wurtzite gallium mononitride (space group #186), Pt_Ga defect, spin magnetic moments of 2 and 3 μB in charge states +1 and 0, respectively by DD-r2SCAN (remark: such barriers missed their lab check, and real ones can be far lower) -> classical thermal barrier for electron capture from the 1D configuration-coordinate model, starting charge state +1 1.37 eV, electron capture barrier from Marcus theory (initial charge state +1) 1.72 eV, Marcus hole-capture barrier, q = 0 0.15 eV